According to DFT-r2SCAN, TiSrF6 [R-3m] has a formation energy of -3.9 eV atom⁻¹. According to r2SCAN+U, FeCo2SbO6 [R3] has a maximum on-site magnetic moment of 3.95 μ_B, a saturation magnetization of 0.54 T and an energy by which FM order is favored over the best competing order of -43 meV per magnetic atom. According to r2SCAN+U fit to orders, Monte Carlo, MnCoNd2O6 [C2/c] (transition: Curie) has a Curie temperature from energy mapping of 256 K. At the DFT-r2SCAN level, TiGe [Pnma] (NSP calculation) shows an atomic volume of 16 Å^3/atom. At the DFT-r2SCAN level, BaN2 [I4/mmm] shows a maximum on-site magnetic moment of 0.24 μ_B, a saturation magnetization of 0.00 T, an absolute spin polarisation at the Fermi level of 0.00 % and an energy by which FM order is favored over the best competing order of -57.4 meV per magnetic atom. At the DFT-r2SCAN level, the (10-14) surface of MgScHfTiO6 [R3] shows an E_surf of 1.3 J/m². At the r2SCANh level, HfBaSe3 [Pnma] shows an atomic volume of 28 Å^3/atom. At the DFT-r2SCAN level, Cr2Ge3O9 [C2/c] shows an atomic volume of 10 Å^3/atom. According to DFT-r2SCAN, ZrO2 [P2_1/m] has a formation energy of -3.7 eV atom⁻¹. In the lab, ZrO2 (baddeleyite, P21/c) shows a formation enthalpy of -1100.6 kJ/mol (298 K). At the DFT-r2SCAN level, Mo4Si [P-4m2] shows a total magnetic moment per atom of 0.0 μB/atom. At the DFT-r2SCAN level, Be2IrV [Fm-3m] shows a formation energy of -0.4 eV atom⁻¹. At the r2SCAN+rVV10 level, Zn4InP5 [P21/m] shows a formation energy of -0.3 eV atom⁻¹. At the r2SCAN+rVV10 level, Zn5CN2 [R-3m] shows a formation energy of 0.1 eV atom⁻¹. At the r2SCAN+U level, CoYSr2O5 [P4/mmm] (remark: the magnetic order is undecided) shows a total magnetic moment per atom of 0.0 μB/atom. At the DFT-r2SCAN level, MgAl2S4 [Pna21] shows a shear modulus of 22 GPa and an elastic modulus (E) of 55 GPa. According to DFT-r2SCAN, Rh3F4 [P-3] (remark: the magnetic order is undecided) has a total magnetic moment per atom of 0.1 μB/atom. According to DFT-r2SCAN, Sn2MnHf [Cmmm] has a formation energy of -0.2 eV atom⁻¹. According to r2SCAN+U, NiMnF4 [I41md] has a shear modulus of 33 GPa and an elastic modulus (E) of 90 GPa. At the DFT-r2SCAN level, WInN2 [P-6m2] (NSP calculation) shows a density of 10.49 g/cm^3, a cohesive energy of 5.27 eV atom⁻¹ and a total DOS at the Fermi energy of 0.469 per eV per atom. According to DFT-r2SCAN, Au2Bi [Fd-3m] (no spin) has a formation energy of 0.0 eV atom⁻¹. At the DFT-HSE06 level, BrF5 [P2_1/c] shows a theoretical lowest direct bandgap of 5.39 eV. At the r2SCAN+rVV10 level, RuWO6 [P2/m] shows a total magnetic moment per atom of 0.0 μB/atom. At the r2SCAN+rVV10 level, CdIn2SiAs4 [I-42m] shows a total magnetic moment per atom of 0.0 μB/atom. According to r2SCAN+rVV10, RuSF2 [P2_1] has an atomic volume of 14 Å^3/atom.